Within SOGGA, Zr2V2SSe7 in P3m1 is found to have a density of states within about 0.4 eV of the Fermi level of 0.503 states/eV per atom, a spin polarisation near the Fermi level of -12.16 % and a largest spin moment on one atom of 0.978 μB.
Within HSE, WMoRuCo5 in C2 is found to have a density of states within about 0.4 eV of the Fermi level of 0.460 states/eV per atom.
Nb6CoRh in P-4m2 was studied in r²SCAN, where its density of states within about 0.4 eV of the Fermi level equals 0.880 states/eV per atom.
Within LDA, Zn₆Te₅O in I222 is found to have a density of states within about 0.4 eV of the Fermi level of 0.131 states/eV per atom.
InTlAg₂Sr₁₂ in Cmmm was studied in HSE, where its density of states within about 0.4 eV of the Fermi level equals 0.696 states/eV per atom.
Ta₃Ti₂Si₄ in P2₁/c was studied in HSE12+SOC, where its density of states within about 0.4 eV of the Fermi level equals 0.294 states/eV per atom.
NbTi₃Se₃Te₅ in P3m1 was studied in rev-vdW-DF2, where its density of states within about 0.4 eV of the Fermi level equals 0.669 states/eV per atom.
SnHgAg₂S₂Se₂ in P1 (P1 configuration, 50% heteroatomic pairs) was studied in r²SCAN, where its density of states within about 0.4 eV of the Fermi level equals 0.144 states/eV per atom and its energy relative to the C2 order equals 47.46 meV/atom.
MgAuPd₂ in P4₂/mmc (+1.5% uniaxial deformation along [110]) was studied in LDA, where its density of states within about 0.4 eV of the Fermi level equals 0.312 states/eV per atom.
Mo₁₄NbCu in Cmmm was studied in HLE17, where its density of states within about 0.4 eV of the Fermi level equals 0.794 states/eV per atom.
Within r²SCAN, Sr2ZrBiO6 in P21/c (+1.5% uniaxial strain along [010], other dimensions held) is found to have a density of states within about 0.4 eV of the Fermi level of 0.207 states/eV per atom, an energy relative to the unstrained cell of 2.070 meV/atom and a uniaxial stress, positive in tension of 3.328 GPa.
Within r²SCAN, ZnPd₄Fe in P4/mmm (remark: not the ground state) is found to have a density of states within about 0.4 eV of the Fermi level of 0.522 states/eV per atom and a largest spin moment on one atom of 3.386 μB.
Fe₂Mn₂Sc₄Si₃Ge in Pm was studied in GGA-PBEsol, where its density of states within about 0.4 eV of the Fermi level equals 0.759 states/eV per atom, its spin polarisation near the Fermi level equals -10.04 % and its largest spin moment on one atom equals 1.579 μB.
IrCo5Ni in Cmmm was studied in GGA-PBEsol, where its density of states within about 0.4 eV of the Fermi level equals 1.259 states/eV per atom, its spin polarisation near the Fermi level equals -35.18 %, its largest spin moment on one atom equals 1.687 μB and its energy relative to the I4mm order equals -24.64 meV/atom.
Within GGA-PBEsol, RuW₃N₄ in Fmm2 is found to have a density of states within about 0.4 eV of the Fermi level of 0.422 states/eV per atom.
Within r²SCAN, InPd₆Mn in I4mm is found to have a density of states within about 0.4 eV of the Fermi level of 0.659 states/eV per atom, a spin polarisation near the Fermi level of -5.38 % and a largest spin moment on one atom of 4.150 μB.
HfZr2NbSe8 in I4/mmm was studied in GGA-PBEsol, where its density of states within about 0.4 eV of the Fermi level equals 0.756 states/eV per atom.
Within HSE, Zr₅VC₆ in C2/m (in the unit cell of HfZr₅C₆) is found to have a density of states within about 0.4 eV of the Fermi level of 0.185 states/eV per atom.
Al₃B₃N₄As₂ in P3m1 was studied in rev-vdW-DF2 (remark: doubtful: the average over energy may be far from the value at the Fermi level itself, and can even change the other way), where its density of states within about 0.4 eV of the Fermi level equals 0.097 states/eV per atom.
VNiO₄ in P2/c (in the unit cell of FeVO₄) was studied in GGA-PBEsol, where its density of states within about 0.4 eV of the Fermi level equals 0.473 states/eV per atom, its spin polarisation near the Fermi level equals 37.40 % and its largest spin moment on one atom equals 0.714 μB.
SnNi₁₂Si₃ in P4/mmm was studied in HSE, where its density of states within about 0.4 eV of the Fermi level equals 0.407 states/eV per atom.
Within LDA, Ag8SbP2 in C2/m is found to have a density of states within about 0.4 eV of the Fermi level of 0.244 states/eV per atom.
Within r²SCAN, Ta₅BSn₃ in P6₃/mcm (in the unit cell of Zr₅BSn₃) is found to have a density of states within about 0.4 eV of the Fermi level of 0.610 states/eV per atom.
CuZn₇O₈ in P4/mmm was studied in r²SCAN+rVV10, where its density of states within about 0.4 eV of the Fermi level equals 0.070 states/eV per atom, its spin polarisation near the Fermi level equals -80.57 % and its largest spin moment on one atom equals 0.646 μB.
Within r²SCAN+SOC, Mn₄WNb in P-3m1 (under biaxial strain of +3% in the (0001) plane, other dimensions fixed) (remark: doubtful: the average over energy may be far from the value at the Fermi level itself, and can even change the other way) is found to have a density of states within about 0.4 eV of the Fermi level of 1.382 states/eV per atom.
FeLiNa₂H₆ in P-3m1 (↑↑ spin arrangement) was studied in r²SCAN, where its density of states within about 0.4 eV of the Fermi level equals 0.272 states/eV per atom, its spin polarisation near the Fermi level equals -100 % and its largest spin moment on one atom equals 1.098 μB.
Within PBEsol+SOC, Zn₁₇Y₂ in R-3m is found to have a density of states within about 0.4 eV of the Fermi level of 0.239 states/eV per atom.
Within GGA-PBEsol, AgFe₃Ti₈ in P4/mmm is found to have a density of states within about 0.4 eV of the Fermi level of 0.986 states/eV per atom, a shear modulus (Hill average) of 67.33 GPa, a Young's modulus (Hill average) of 175.9 GPa, an elastic constant C11 of 284.7 GPa, an elastic constant C12 of 80.94 GPa and an elastic constant C13 of 104.9 GPa.
LaCoGe in P4/nmm (spins alternating (110) planes) was studied in vdW-DF-cx, where its density of states within about 0.4 eV of the Fermi level equals 0.820 states/eV per atom and its largest spin moment on one atom equals 0.358 μB.
GeGa4Se7 in P-3m1 was studied in LDA, where its density of states within about 0.4 eV of the Fermi level equals 0.249 states/eV per atom.
Within HISS, CoMnV₆ in Cmmm (pressurized to 10 GPa) is found to have a density of states within about 0.4 eV of the Fermi level of 0.610 states/eV per atom.
Within GGA-PBEsol, In₂TlHg₃Y₃Mg₃ in Imm2 is found to have a density of states within about 0.4 eV of the Fermi level of 0.328 states/eV per atom.